Calculations on CaPtAl2 (R3m) with PET-MAD-S 1.6 (machine-learned potential) (remark: without LO-TO splitting) yield a highest-frequency Γ mode without LO–TO splitting of 358 cm⁻¹. With PBEsol, we obtain for IrTe5 (C2/m) (remark: without LO-TO splitting) a highest-frequency Γ mode without LO–TO splitting of 168 cm⁻¹. With PBEsol, we obtain for Au2SbTe (R-3m) (remark: without LO-TO splitting) a highest-frequency Γ mode without LO–TO splitting of 132 cm⁻¹. Calculations on LaNi4Ge2 (I4/mcm) with MACE-MPA-0 (machine-learned potential) (remark: without LO-TO splitting) yield a highest-frequency Γ mode without LO–TO splitting of 253 cm⁻¹. With PET-OMAD-S (machine-learned potential), we obtain for Ti3Ru (Immm) (remark: without LO-TO splitting) a highest-frequency Γ mode without LO–TO splitting of 283 cm⁻¹. Calculations on VRu4Ge3 (I4/mmm) with PET-OMat-S (machine-learned potential) (remark: without LO-TO splitting) yield a highest-frequency Γ mode without LO–TO splitting of 304 cm⁻¹. Calculations on Ge5Si (C2/m) with PET-OMAD-S (machine-learned potential) (remark: without LO-TO splitting) yield a highest-frequency Γ mode without LO–TO splitting of 380 cm⁻¹. Calculations on GaAlNAs (Pmn21) with PBEsol (remark: without LO-TO splitting) yield a highest-frequency Γ mode without LO–TO splitting of 607 cm⁻¹. With PET-OMAD-S (machine-learned potential), we obtain for Ca6AuAg (I4/mmm) (remark: without LO-TO splitting) a highest-frequency Γ mode without LO–TO splitting of 184 cm⁻¹. With PET-OMAD-S (machine-learned potential), we obtain for IrPtSi (F-43m) (remark: without LO-TO splitting) a highest-frequency Γ mode without LO–TO splitting of 368 cm⁻¹. With MACE-MPA-0 (machine-learned potential), we obtain for La5SiTe4 (I4/m) (remark: without LO-TO splitting) a highest-frequency Γ mode without LO–TO splitting of 212 cm⁻¹. Calculations on CoPt5 (P4/mmm) with EAM (force field) (remark: without LO-TO splitting) yield a highest-frequency Γ mode without LO–TO splitting of 233 cm⁻¹. Calculations on PdAuBi4 (P2_1/c) with PET-OMat-S (machine-learned potential) (remark: without LO-TO splitting) yield a highest-frequency Γ mode without LO–TO splitting of 151 cm⁻¹. With PBEsol, we obtain for SrTeF6 (C2/m) (remark: without LO-TO splitting) a highest-frequency Γ mode without LO–TO splitting of 554 cm⁻¹. With PET-MAD-S 1.6 (machine-learned potential), we obtain for Ta2WMo (P4/mmm) (remark: without LO-TO splitting) a highest-frequency Γ mode without LO–TO splitting of 210 cm⁻¹. Calculations on Ca4ZnAl (P4/mmm) with PBEsol (remark: without LO-TO splitting) yield a highest-frequency Γ mode without LO–TO splitting of 220 cm⁻¹.